formula & space group & functional & E$_f$ [eV/atom] \\
\hline
Zn5Si2O8(O2) & P42/ncm & DFT (r2SCAN) & -1.95 \\
Ta7C3 & P-3m1 & DFT (r2SCAN) & -0.55 \\
Ga$_4$PbO$_8$ & C2/m & r2SCAN+rVV10 & -1.85 \\
Ti$_4$Pb$_4$SrBa$_7$O$_{24}$ & Pmm2 & DFT (r2SCAN) & -2.64 \\